First-principles data

DFT-r2SCAN predicts that triclinic Sn₂ScCsF₈ (P1̄) has an electron m* at 5° relative to the a–b plane normal of 0.42 m₀, an electron effective mass me* at 5° to [110] of 1.3 m₀ and an electron effective mass me* at 9° to [11̄0] of 1.6 m₀. DFT-r2SCAN predicts that orthorhombic AuAgK₂O₄ (Amm2) has an a-axis electron effective mass of 0.60 m₀, an effective mass of electrons along the crystallographic c axis of 2.1 m₀ and an electron effective mass me* along the b direction of 5.0 m₀. r²SCAN+rVV10 gives La7TcBr12 (R-3) a conduction-band effective mass parallel to the ab plane of 26 m₀ and an effective mass of electrons along the crystallographic c axis of 0.22 m₀. r²SCAN+U gives Fr2UCl6 (P-3m1) a conduction-band effective mass parallel to the ab plane of 11 m₀. DFT-r2SCAN gives trigonal IrRb₂F₆ (P3̄m1) a conduction-band effective mass parallel to the ab plane of 18 m₀. r²SCAN+U+rVV10 predicts that CsKMnI4 (P21/m) has an electron effective mass me* at 7° to [101̄] of 13 m₀, an electron effective mass me* along the b direction of 24 m₀ and an effective electron mass at 22° to the a* axis of 27 m₀. r²SCAN+rVV10 predicts that tetragonal Sr₂Ba₂As₂O (I4/mmm) has a conduction-band effective mass parallel to the ab plane of 0.20 m₀ and an effective mass of electrons along the crystallographic c axis of 1.0 m₀. r²SCAN+rVV10 gives CaAs2S4 (P1) an electron effective mass at 5° from the a axis of 0.14 m₀, an electron effective mass at 6° from the normal to the ac plane of 1.1 m₀ and an electron m* at 10° relative to the a–b plane normal of 2.0 m₀. r²SCAN+rVV10 predicts that triclinic PdRbI₂Br₆ (P1) has an electron m* at 20° relative to the a–b plane normal of 0.65 m₀, a conduction-band effective mass at 18° to the b direction of 2.8 m₀ and an effective electron mass at 18° to the a* axis of 15 m₀. r²SCAN+rVV10 gives monoclinic Rb₄HCl₂F (P2/m) an electron effective mass me* along the b direction of 0.67 m₀, an electron effective mass me* at 9° to [101] of 1.1 m₀ and an electron effective mass me* at 9° to [101̄] of 2.6 m₀. r²SCAN+rVV10 predicts that rhombohedral CuAs₂Cl (R3m) has a conduction-band effective mass parallel to the ab plane of 0.28 m₀ and an effective mass of electrons along the crystallographic c axis of 5.7 m₀. r²SCAN+rVV10 gives Cs3Au3As2 (R-3m) a conduction-band effective mass parallel to the ab plane of 0.51 m₀ and an effective mass of electrons along the crystallographic c axis of 0.68 m₀.